crystal, space group, case, functional, remark, result
gaseous Mg(EtCp)(OH), -, name: (ethylcyclopentadienyl)(hydroxo)magnesium, B2GP-PLYP-D3(BJ)//ωB97X-D3(BJ), not checked against measurements; the ion is at best metastable, EA_ad 0.05 eV; vertical detachment energy (VDE) of the anion 0.65 eV
"monoclinic (P21/c) Hf0.5Zr0.5O2 with Al on 6.25% of the cation sites, Ti on 3.12% of the cation sites and compensating vacancies on 1.56% of the O sites", -, "stress-free, one quasi-random Zr15Hf14Al2TiO63 cell", r²SCAN+rVV10, -, effective coordination number of Al 5.3; average bond distance of Al to its bonded neighbors 1.923 Å; effective coordination number of Hf 6.6; average bond distance of Hf to its bonded neighbors 2.118 Å; effective coordination number of Zr 6.5; average bond distance of Zr to its bonded neighbors 2.128 Å
MgF2(110) facet, -, "reaction Mg* + 2 F* + 2 H(Me2amd)(g) → Mg vacancy + Mg(Me2amd)2(g) + 2 HF(g) (Me2amd = N,N'-dimethylacetamidinate) at a top Mg atom (originally bonded to 5 F), 1.58 nm² slab cell", HSE06-D3(BJ)//r²SCAN+rVV10, r2SCAN+rVV10 missed its lab check on which materials etch, ΔE_rxn per atom removed (overall reaction) 6.03 eV
"MoCl4* → MoCl3* + Cl* on H-precovered, Si-terminated Mo3Si(110) (14.8 H/nm²)", -, slab cell with a surface area of 1.35 nm², harmonic transition-state theory on rev-vdW-DF2, "this method missed its lab check on clean surfaces' barriers; the saddle has no imaginary mode on a rigid slab; the layer rearranges into a higher form than its reference, and a lower one may exist; may be too fast, as any rise to the separated fragments isn't counted", log10 of the unblocked reaction probability per gas-surface encounter at 300 °C (no blocking by the layer) 0.0
"ZrF4 + HN(CH3)2 → Zr(N(CH3)2)F3 + HF (protonolysis, gas phase)", -, -, ωB97X-D3(BJ), -, "Zr–F bond distance (reacting bond, first reactant) 1.90 Å; Mayer bond index for the Zr-F bond that reacts in the first reactant 0.92; Hirshfeld partial charge on the Zr atom of the first reactant 1.06 e; internuclear distance of the reacting H–N bond in the second reactant 1.01 Å; Mayer bond index for the H-N bond that reacts in the second reactant 0.98"
atomic Cl adsorbed on Al/Cu-terminated θ-CuAl2(101), -, -, rev-vdW-DF2, -, ΔZPE_ads 0.03 eV; total net Bader charge summed over the adsorbate atoms -0.77 e; ΔΦ upon adsorption (1 adsorbate per 1.41 nm²) 0.11 eV; ω_max of the adsorbate (harmonic) 269 1/cm
LaSi2, I41/amd, "randomly distributed Si vacancies, Si-site fraction 9%, overall site fraction 6.2/100", DFT (PBEsol), from only one cell, typical La–La NN distance 4.05 Å; typical separation of La from its nearest Si neighbour 3.10 Å; typical Si–Si NN distance 2.36 Å
monoclinic ZrO2, P21/c, "complex of a vacant oxygen site and substitutional aluminum on the zirconium site, charge 0, spin 1/2, on the O site with 3 Zr at a mean 2.09 Å, about C1 symmetry, nucleus: Zr with 6 O at 2.04 to 2.26 Å, with the most spin", HSE06 hybrid DFT, -, Voronoi spin population of the atom 0.353 electrons; s-orbital spin population in the atom's PAW sphere 0.034 electrons; integrated p spin density inside the atomic PAW sphere 0.007 electrons; d-projected spin magnetization within the atom's PAW sphere 0.149 electrons; f-electron spin density integrated over the atomic PAW sphere 0.001 electrons
non-crystalline In-Ga oxide of metal composition In:Ga = 2:1, -, "O atom (bonded to 3 Ga; 2.67 Å from the defect) at an O vacancy holding two H (charge 0; as two H on metals; the missing O was bonded to 2 In and 2 Ga; nearest metals Ga at 2.0 Å, Ga at 2.0 Å, In at 2.6 Å, In at 2.6 Å and Ga at 3.5 Å)", r2SCAN meta-GGA, such values missed their lab check; a learned potential made the glass, ¹⁷O quadrupolar coupling constant C_Q 5.29 MHz; quadrupolar asymmetry 0.12
reaction Ru(hfac)2(CO)2* → Ru(hfac)(CO)2* + hfac* on Ru(0001) precovered with 0.6 hfac per nm², -, "1.59 nm² cell, hfac: hexafluoroacetylacetonate", harmonic transition-state theory on optB88-vdW//rev-vdW-DF2, "the same calculation in rev-vdW-DF2 missed its lab check on clean surfaces' barriers; any barrier to entering the layer is left out; DFT didn't follow the whole path; may be too fast, as any rise to the separated fragments isn't counted", log10 of the unblocked reaction probability per gas-surface encounter at 300 °C (no blocking by the layer) 0.0
zinc-blende ZnS, F-43m, "Ti on Zn's site, net spin 0 μB at charge +2 and 1 μB at charge +1", HISS, such values missed their lab check, vertical photoluminescence energy for electron capture at charge +2 2.85 eV; vertical photoionization energy for hole emission from charge state +2 1.07 eV
non-crystalline In-Ga oxide of metal composition In:Ga = 1:2, -, "O atom (bonded to 1 In and 2 Ga; 3.98 Å from the defect) at interstitial H (charge -1; as a hydroxyl; nearest metals Ga at 2.4 Å, In at 2.6 Å, Ga at 2.7 Å, Ga at 2.8 Å and Ga at 3.1 Å)", r2SCAN meta-GGA, "not checked against measurements; a learned potential made the glass; metals trap two of the electrons, and in HSE06 such forms are almost never as stable as charge +1; includes a lasting rearrangement of the glass; without the cell's charged background, about 0.2 eV higher per unit of positive charge; with the core hole its sign may differ", "O 1s binding energy shift in the initial-state approximation, relative to the O mean in the pristine film 0.11 eV; initial-state O 1s core-level binding energy shift relative to the same atom in the defect-free structure -0.01 eV"
4H-SiC, P63mc, "vanadium (V, which isn't a vacancy) on Si's site next to interstitial H, in its lowest form at each charge", r2SCAN meta-GGA, not checked against measurements, "relaxation volume in charge state +2 with the Fermi level at the valence band maximum 7.0 Å^3; Ω_rel for q = +2 with EF at the conduction-band minimum 7.7 Å^3; strain derivative of the defect formation energy, dE_f/dε, for biaxial tension in the (001) plane, q = +2, EF at the VBM -269 meV/%; strain derivative of the defect formation energy under uniaxial tension along [100], charge state +2, Fermi level at the VBM -108 meV/%"
pristine ZrN(100), -, "ordered monolayer of the phosphonic acid C4H11O3P (R-PO(OH)2 → RPO3H* + ½ H2, R = butyl), packing density 4.77 molecules/nm², 1 per supercell", rev-vdW-DF2, this kind of calculation missed its lab check; such tilts were far too large, cant angle of the chains from the surface normal 25 degrees
CH2CHCH(CH2)O* → CH2CHCHCH2* + O* on Ir(100), -, -, RPBE//rev-vdW-DF2, -, activation energy (Ea) relative to the adsorbed reactant state 0.66 eV
regular Ge-Ge bond with added H and F near the interface of GeO2 on Ge(001), -, "1.1 Å deep in Ge, measured from interface 1", HSE06 hybrid DFT, one site in one model; not checked against measurements, "energy of the passivation reaction with H2 and F2 molecules as atom reservoirs, Fermi level at the mid-gap of Ge, exothermic < 0 -2.73 eV; passivation reaction energy (negative if exothermic) from HF (Fermi level at mid-gap of Ge) 0.17 eV"